First-principles data

At the r2SCAN+rVV10 level, a (021)-oriented surface of C16H12N2O5Pb (C2/c) (terminated by H (out of PbOH2) over H (out of CH), CH (out of C2H4), C (out of C2O), half a layer of C, CH, H, CO (out of C2O), CH3 (out of C2H4), C, CH, C (out of CH), C2N, PbOH (out of PbOH2) and N) shows a direction-averaged surface stress (tensile positive) of 0.1 N/m.

At the r2SCAN+rVV10 level, a (100)-oriented surface of NaCl-type CaSe (terminated by CaSe over CaSe) shows a direction-averaged surface stress (tensile positive) of 1.0 N/m.

According to r²SCAN, a (101)-oriented surface of TaSiAs (P4/nmm) (terminated by As over Si) has a direction-averaged surface stress (tensile positive) of 2.4 N/m.

At the r²SCAN level, a (10-10)-oriented surface of NiPdAs (P-62m) (terminated by Pd over As) shows a direction-averaged surface stress (tensile positive) of 1.8 N/m.

According to r²SCAN, a (10-10)-oriented surface of Zr6CoAs2 (P-62m) (terminated by Zr over As) has a direction-averaged surface stress (tensile positive) of 0.0 N/m.

At the r2SCAN+rVV10 level, a (101)-oriented surface of LaSb2 (Cmce) (terminated by La over Sb) shows a direction-averaged surface stress (tensile positive) of 0.9 N/m.

According to r²SCAN, a (010)-oriented surface of Hf3GaN (Cmcm) (terminated by half a layer of Ga over 2 Hf) has a direction-averaged surface stress (tensile positive) of 1.8 N/m.

According to r²SCAN, the (110) surface of Ta5Si (Cmmm) (ending in half a plane of Si over Ta) has a direction-averaged surface stress (tensile positive) of 4.4 N/m.

According to r²SCAN, the (001) surface of CaYCu4Si4 (P4/mmm) (ending in half a plane of Ca over Si) has a direction-averaged surface stress (tensile positive) of 0.1 N/m.

According to r²SCAN, a (10-10)-oriented surface of TbTc2 (P6_3/mmc) (terminated by Tb2Tc over 2 Tc) has a direction-averaged surface stress (tensile positive) of 2.7 N/m.

According to r²SCAN, the (100) surface of BaNiIn (C2/m) (ending in In over Ba) has a direction-averaged surface stress (tensile positive) of 0.1 N/m.

At the r²SCAN level, a (101)-oriented surface of VH2 (I4/mmm) (terminated by H over V) shows a direction-averaged surface stress (tensile positive) of 3.1 N/m.